{"compound": "gallium dangling bond back-bonded to three nitrogen atoms near the interface of SiO2 on polar Al0.25Ga0.75N faces", "system": "0.6 Å into the Al0.25Ga0.75N from interface 1, the metal face, (0001), of Al0.25Ga0.75N against SiO2, total charge 0, reaction: Ga• + HCl → Ga-Cl + H", "method": "r2SCAN+rVV10", "remark": "one path at one site in one model; the released atom ends up bonded, not free; an end point may not be fully relaxed; may include a change elsewhere in the stack; not checked against measurements", "final-state energy, EFS, with the bare neutral dangling bond and HCl in the gas phase as the energy zero [eV]": -0.51, "reaction energy ΔEr with non-interacting reactants and non-interacting products [eV]": 0.52}
{"compound": "the gas-phase reaction HfCl4 + SiH3NHSiH3 → Hf(N(SiH3)2)Cl3 + HCl", "system": "second reactant: a molecular model of an imide bridge; surface modeled: silicon nitride", "method": "PW6B95-D3(BJ)//ωB97X-D3(BJ)", "remark": "not checked against measurements; another of the model's groups binds in the highest saddle, which may lie too low", "activation enthalpy at 298 K relative to the separated reactants on the singlet surface [kJ/mol]": 57.7}
{"compound": "single-layer SnS sheet with the SnS-type lattice", "system": "at -2% strain along the armchair axis with the other axis held, in a form with no polar shift, on the polar form's lattice", "method": "r2SCAN+rVV10", "remark": "not checked against measurements", "energy relative to the polar phase [meV per 4-atom cell]": 79.90}
{"compound": "amorphous SiO2 of ordinary density, built by bond switching", "system": "reaction Si-O + HF → Si-F + H-O of one molecule with one Si-O bond, at one 1.61 Å bond picked as typical, with the attacked Si bonded to 4 O, and the leaving O to 2 Si at an angle of 141° to the bond", "method": "r2SCAN+rVV10", "remark": "this method missed its lab check on reaction energies; the glass is a bond-switching model", "ΔrE relative to the infinitely separated molecule and glass, negative if exoergic [eV]": 0.12}
{"compound": "H loss from Ta(NH)Cl2* to give TaNCl2* and H* on the N-terminated (10-11) facet of epsilon-TaN", "method": "optB88-vdW//rev-vdW-DF2", "remark": "this method puts whole depositions too far uphill", "energy change of the surface reaction, each species adsorbed on its own [eV]": -0.74}
{"compound": "CdS", "space_group": "P63mc", "system": "γ-line for a rigid shift of 1/3[-1-123] on the (11-22) plane, slip between atomic layers separated by 1.34 Å", "method": "r²SCAN", "magnitude of the slip vector [angstrom]": 7.944}
{"compound": "reaction Ti(CH3CH(CH3)O)4(NH2)* → Ti(CH3CH(CH3)O)3(NH2)* + CH3CH(CH3)O* on N/Ti-terminated TiN(100)", "method": "harmonic transition-state theory on optB88-vdW//rev-vdW-DF2", "remark": "the same calculation in rev-vdW-DF2 missed its lab check on barriers", "log10 of the forward rate coefficient in s⁻¹ at 200 °C": -0.2, "log10 of the forward rate coefficient in s⁻¹ at 300 °C": 2.2, "log10 of the forward rate coefficient in s⁻¹ at 400 °C": 3.9, "300 °C reverse rate constant per site at unit coverages, log10(k/s⁻¹)": 1.9}
{"compound": "anatase-phase TiO2 in which 1 Ga and 1 P replace Ti atoms in a cell of 16 formula units", "system": "most stable ordering identified (P1), optimized at zero stress, undistorted anatase axes labeled so that a ≤ b, single-domain state at 0 K and fixed strain", "method": "r2SCAN+rVV10 with PBEsol's Born charges and ε∞", "remark": "this method missed its lab check; the cell is polar, so this may be a frozen ferroelectric's response", "b-axis relative permittivity between −1 and +1 MV/cm": 47.7, "polarization change ΔP along b under a field of 1 MV/cm applied in the stiffer sense [μC/cm2]": 4.11, "charged energy density for a b-axis field of 1 MV/cm with the dielectrically stiffer polarity [J/cm³]": 2.04, "b-axis polarisation at 1 MV/cm relative to zero field (softer sense) [μC/cm2]": 4.16, "volumetric capacitive energy density at 1 MV cm⁻¹ along b, for the field sign giving the larger induced polarization [J/cm³]": 2.07}
{"compound": "solid Zr(C9H20N3)2Cl2 (C9H20N3 has SMILES CCN=C([N-]C(C)(C)C)N(C)C)", "system": "molecular crystal, space group P21/c, 4 formula units per primitive cell, an ordered model of a disordered crystal", "method": "r2SCAN-D4//rev-vdW-DF2", "remark": "the same calculation in rev-vdW-DF2 missed its lab check on differences between like compounds", "electronic energy change on sublimation (no vibrational terms) [kJ/mol]": 142.6, "ΔH_sub(298 K) estimated as ΔE_static − 2RT [kJ/mol]": 137.7, "van der Waals (D4) contribution to the static-lattice sublimation energy [kJ/mol]": 86.2}
{"compound": "dissociation of adsorbed CH2CH into adsorbed CH2C and H on Rh(211)", "method": "RPBE//rev-vdW-DF2", "remark": "not checked against measurements", "energy change of the surface reaction, each species adsorbed on its own [eV]": -0.10}
{"compound": "bare MgO(100)", "system": "O atom (bonded to C, and to Mg of the surface; O-C 1.16 Å, O-surface Mg 2.35 Å; one of 2 alike) of intact adsorbed W(CO)6, coverage 0.71 per nm²", "method": "r2SCAN ΔSCF on r2SCAN+rVV10 geometries", "remark": "its lab check passed, but had no case like this", "O 1s BE (vs. E_vac of the adsorbate-free surface, one-point calibration to experiment) [eV]": 537.41, "O 1s core-level shift with respect to the substrate line [eV]": 3.53, "O 1s CLS in the initial-state approximation, relative to the substrate peak [eV]": 3.77, "final-state term of ΔEB(O 1s) relative to the substrate peak [eV]": -0.24}
{"compound": "ZB Al0.67Sc0.33N containing 12.5% lutetium (cation basis)", "system": "fully relaxed Al26Sc16Lu6N48 supercell, one special quasi-random structure", "method": "r2SCAN+rVV10", "effective coordination number (ECN) of N": 3.8, "mean interatomic distance from N to its bonded neighbors [angstrom]": 1.983}
{"compound": "stack of amorphous HfO2 and amorphous SiO2 between TiN(001) electrodes with 1.7 more O per nm²", "system": "interface 1 (with the amorphous HfO2)", "method": "PBEsol", "remark": "one small model of the interface; the same calculation in HSE06 failed its lab check", "electron barrier height ΦB,n at the electrode/oxide interface [eV]": 0.98}
{"compound": "the transition state for diffusion of H into the Ru(10-10) surface", "system": "1.4 H atoms/nm², between its most stable site up to 2.15 Å deep and that 2.15 to 4.3 Å deep", "method": "rev-vdW-DF2", "lower transverse-mode frequency of hydrogen in the rigid-lattice approximation [cm-1]": 1751, "H vib. freq. (fixed host, higher of 2 modes ⊥ to path) [cm-1]": 1793}
{"compound": "perovskite SrTiO3 with 1 Mg for Ti and 2 Nb for Ti in 8 formula units", "system": "lowest arrangement found, stress-free, space group P1, pseudocubic axes a ≤ b ≤ c, single domain at 0 K and fixed strain", "method": "r2SCAN+rVV10 with PBEsol's Born charges and ε∞", "remark": "this method missed its lab check; the cell is polar, so this may be a frozen ferroelectric's response; its symmetry isn't settled; omits the quantum motion that keeps real SrTiO3 non-polar", "differential permittivity along a averaged over fields from −1 to +1 MV/cm": 171, "induced polarization P_ind (1 MV/cm, E ∥ a, stiffer sense) [μC/cm2]": 13.17, "stored energy density at 1 MV/cm along a (stiffer field polarity) [J/cm³]": 4.31, "dielectric polarisation induced along a by a 1 MV cm⁻¹ field in the higher-permittivity sense [μC/cm2]": 16.94, "capacitive energy density at an a-axis electric field of 1 MV/cm with the softer polarity [J/cm³]": 4.24}
{"compound": "Al0.67Sc0.33N:Ge with compensating cation vacancies, layered hexagonal with the layers fixed flat, cation-site fractions 6.25% Ge and 2.08% vacant", "system": "fully relaxed Al28Sc16Ge3N48 supercell, one special quasi-random structure", "method": "r2SCAN+rVV10", "remark": "not checked against measurements", "a lattice parameter [angstrom]": 3.436, "lattice parameter c [angstrom]": 4.296}
{"compound": "ligand redistribution TaBr5(g) + Si2H6(g) → TaHBr4(g) + SiH3SiH2Br(g)", "method": "r2SCAN-D4//ωB97X-D3(BJ)", "remark": "not checked against measurements", "ΔH_rxn at 298 K [kJ/mol]": 34.0}
{"compound": "gaseous BOF", "system": "name: fluorooxoboron", "method": "ωB97M-V//ωB97X-D3(BJ)", "remark": "the ion is at best metastable", "weight of B-centered 2s orbitals in the relaxed anion's excess-electron orbital [%]": 36, "weight of B-centered 2p orbitals in the relaxed anion's excess-electron orbital [%]": 22, "weight of O-centered 2p orbitals in the relaxed anion's excess-electron orbital [%]": 14, "weight of F-centered 2p orbitals in the relaxed anion's excess-electron orbital [%]": 6, "fraction of the relaxed anion's excess-electron orbital outside the occupied free-atom shells [%]": 21, "RMS radius of the excess-electron orbital in the relaxed anion [angstrom]": 2.0}
{"compound": "gas-phase dissociative ionization e⁻ + AsCl2(NEt2) → AsCl(NEt2) + Cl⁺ + 2 e⁻", "method": "B2GP-PLYP-D3(BJ)//ωB97X-D3(BJ)", "remark": "not checked against measurements", "0 K thermochemical threshold energy [eV]": 16.15}
{"compound": "a-Ga-Zn-O (cation ratio Ga:Zn = 2:1)", "system": "Ga atom (bonded to 6 O; 2.89 Å from the defect) at interstitial H (charge +1; as a hydroxyl; nearest metals Zn at 2.2 Å, Zn at 2.4 Å, Zn at 2.5 Å, Ga at 2.7 Å and Zn at 2.9 Å)", "method": "r²SCAN", "remark": "not checked against measurements; a learned potential made the glass; without the cell's charged background, about 0.2 eV higher per unit of positive charge; with the core hole its sign may differ", "initial-state Ga 1s core-level shift (CLS) from the mean Ga binding energy in the defect-free film [eV]": -0.15, "initial-state contribution to the Ga 1s binding energy shift, referenced to the same atom with no defect present [eV]": 0.16}
{"compound": "Ru-decorated Σ5 (310)[001] symmetric tilt GB in face-centred cubic Cu", "system": "occupying Cu lattice sites, 2.47 solutes per nm²", "method": "LDA + Landauer transport", "remark": "the same calculation in r2SCAN missed its lab check on pure metals' clean boundaries; what a magnetic solute adds depends strongly on the functional; the functionals differ on the solute's moment; may not be converged; its magnetic state is unsure", "solute contribution to the specific grain boundary resistance [fΩ m²]": 0.298, "resistance-area product [fΩ m²]": 0.446, "electron reflection coefficient R (mean) [%]": 33.9, "specific Landauer conductance (per unit area) [×10¹⁵ S/m²]": 0.7588}
{"compound": "monoclinic HfO2", "space_group": "P21/c", "system": "Be replacing Hf, μi = μi(pure element) for every species", "method": "r2SCAN with HSE06 band edges", "remark": "not checked against measurements", "defect formation energy E^f for a mid-gap Fermi level [eV]": 5.61, "ground-state defect charge for EF − EV = Eg/2 [e]": -2}
{"compound": "In-Ga-Zn oxide (amorphous, 4:1:1 metal atomic ratio)", "system": "O atom (bonded to 2 In, 1 Ga and 1 Zn; 2.68 Å from the defect) at interstitial H (charge -1; as H on metal; nearest metals In at 1.8 Å, Zn at 2.1 Å, In at 2.6 Å, Zn at 2.8 Å and In at 3.0 Å)", "method": "r²SCAN", "remark": "not checked against measurements; a learned potential made the glass; usually not the lowest form at this charge; without the cell's charged background, about 0.2 eV higher per unit of positive charge; with the core hole its sign may differ", "initial-state O 1s core-level shift (CLS) from the mean O binding energy in the defect-free film [eV]": 0.43, "initial-state contribution to the O 1s binding energy shift, referenced to the same atom with no defect present [eV]": 0.04}
{"compound": "CCH2CH2C/Ir(111) adsorption system", "method": "r2SCAN+rVV10//rev-vdW-DF2", "remark": "the same calculation in rev-vdW-DF2 missed its lab check", "formation energy (reference species: CH4(g), H2(g)) [eV]": 2.92}